Ga2PdHf (Pnma), (100) face, 16.3 Å thick film; PBEsol; work function 4.4 eV
Al3Ag (P4/nmm), (101) face, 11.3 Å thick film; LDA; work function 4.4 eV
ZrMnGe2 (P4/nmm), (101) surface, 10.4 Å film; HISS; work function 4.8 eV
In8Au (I4/mmm), (101) face, 8.2 Å thick film; PBEsol; work function 4.0 eV
Ni2CoMo (Cmcm), (001) face, 4.1 Å thick film; PBEsol; work function 5.2 eV
TaZr3Se8, P replacing Se (PSe) (site 4 of 4) in a sheet, with 4.17% phosphorus; r2SCAN; work function 5.1 eV
GaSnTe (R-3m), sheet, 1 layer; vdW-DF-cx; work function 4.3 eV
In3CuCa3Si2 (P-62m), (10-10) face, 18.7 Å thick film; r²SCAN+D3(BJ); work function 3.1 eV
CaIn2Ir4Ge4, (001) film, about 13 Å thick (on the ordered crystal's own axes), with Pb for the outermost Ge; LDA; work function 4.3 eV
AlTaTi, slab cut parallel to the (10-10) plane, approximately 8 Å thick, with Cd on the outermost Al sites; HSE06; work function 3.8 eV
Co4Ir3 (R-3m), (11-20) face, 3.9 Å thick film; PBEsol; work function 4.7 eV
NbCo (P63/mmc), (10-10) surface, 8.6 Å film; r2SCAN; work function 4.4 eV
Ir5WTi6 (Cmmm), (010) face, 12.9 Å thick film; HSE06; work function 4.6 eV
NbZr2HfN4 (R-3m), (11-20) face, 4.8 Å thick film; TM; work function 3.5 eV
Pb2Pd, slab cut parallel to the (100) plane, roughly 14 angstroms thick; HSE06; work function 3.8 eV
Mn6V5Si (Cmmm), (010) face, 18.0 Å thick film; PBEsol (remark: doubtful); work function 5.0 eV
Pt2MoSiGe2 (Pmc2_1), (010) face, 9.3 Å thick film; PBEsol; work function 4.4 eV
RuPrSi2 (P2_1/m), (010) face, 4.1 Å thick film; vdW-DF2; work function 3.8 eV
AlRuZr4C2 (P-6m2), (11-20) face, 8.1 Å thick film; PBEsol; work function 3.2 eV
Mo6W5Ta (Immm), (001) face, 6.7 Å thick film; PBEsol; work function 4.8 eV
DyCuAl (P-62m), (10-10) surface, 6.0 Å film; PBEsol (remark: doubtful); work function 2.9 eV
In4CuAg2 (C2/m), (001) face, 10.5 Å thick film; HSE06; work function 4.0 eV
AlZn2PtY4 (R-3m), (11-20) face, 12.4 Å thick film; PBEsol; work function 3.6 eV
Ni2PtCo3, slab cut parallel to the (100) plane, film thickness ~11 Å, plane indexed on the ordered lattice, Pd replacing the outermost Ni atoms; r2SCAN; work function 4.5 eV
TaHf2Te6 (C2/m), freestanding sheet, layer count 2; rev-vdW-DF2; work function 4.8 eV
V5Ru2 (C2/m), (001) surface, 13.1 Å film; r2SCAN; work function 3.8 eV
Y4Zn3Sn (R-3m), (10-10) surface, 5.8 Å film; PBEsol; work function 3.4 eV
Au3GeSb (P-1), (010) surface, 6.2 Å film; PBEsol; work function 4.6 eV
BiPt2Y2 (P4/mbm), (100) face, 3.9 Å thick film; BEEF-vdW; work function 4.4 eV
CoZrGe (Pnma), (001) face, 10.7 Å thick film; r²SCAN+rVV10; work function 3.5 eV
VMo2 (Cmcm), (010) surface, 19.5 Å film; vdW-DF2; work function 4.8 eV
InTi2N (R-3m), (11-20) face, 9.2 Å thick film; v2-sregTM; work function 3.7 eV